Computed values

## clean (010)-oriented NiSi surface (Pnma convention, b shorter than a and c), F atom (bonded to Ta, and to Ni of the surface) of intact adsorbed TaF5, at a coverage of 0.89/nm²
RPBE ΔSCF on r²SCAN+rVV10 geometries results
remark: not checked against measurements; the thin slab distorts; the surface is metastable, as it has a lower form; partly dissociated, with a bond stretched by over 18%; at best metastable, as a reacted form is lower
ΔE$_{B}$(F 1s) + Φ(adsorbate-free surface), relative to the average over 5 F bonded to Ta in gaseous TaF$_{5}$: -3.39 eV

## Co [P63/mmc], free-standing 0.79 nm thick (0001) film, 4 atomic layers, with 9.6 H atoms/nm² adsorbed in an ordered layer on the top face
RPBE on rescaled PBEsol geometries results
Fermi-level DOS normalized per conductor atom: 1.11 states/(eV atom)